First-principles data

At the hybrid DFT (HSE06) level, CoGaSe3 in Pnma shows a calculated energy band gap of 1.64 eV. According to r²SCAN+rVV10 shifted to the HSE06 gap, K2ErSbTe4 in P2/m has a n(589 nm) nearly ⊥ ab of 3.16, an index of refraction at 3° to the a-axis for a wavelength of 589 nm of 4.28 and a refractive index n_b at 589 nm of 4.36. At the r²SCAN+rVV10 level, Rb2K3NaBr6 in C2/m shows an electron DOS mass m_de of 0.38 m₀, a CB effective density of states at 300 K of 5.8e+18 cm⁻³, a ΔE to next CB of 1.97 eV, a hole effective mass m_p* of 3.6 m₀, a hole DOS effective mass of 4.5 m₀ and a VB effective density of states at 300 K of 2.4e+20 cm⁻³. According to r²SCAN+rVV10, C14H13BrO4 in P-1 has a ΔE_f of -0.20 eV atom⁻¹.